DFT results

N1 Zr1 in Fm-3m, #225, Cl at a vacancy trap on the N sublattice | RPBE on rescaled r2SCAN geometries (remark: not checked against measurements; the small cell strains the interstitial, raising its energy) | base-10 logarithm of the number of vacancies per host atom needed to bind half of the chlorine atoms at 100 °C: -69.5 | base-10 logarithm of the number of vacancies per host atom needed to bind half of the chlorine atoms at 400 °C: -38.2 | base-10 logarithm of the number of vacancies per host atom needed to bind half of the chlorine atoms at 800 °C: -23.8
C1 Ta1 in Fm-3m, #225, Cl at a vacancy trap on the Ta sublattice | DFT (r2SCAN) (remark: not checked against measurements; the small cell strains the interstitial, raising its energy) | base-10 logarithm of the number of vacancies per host atom needed to bind half of the chlorine atoms at 100 °C: -60.0 | base-10 logarithm of the number of vacancies per host atom needed to bind half of the chlorine atoms at 400 °C: -33.6 | base-10 logarithm of the number of vacancies per host atom needed to bind half of the chlorine atoms at 800 °C: -21.3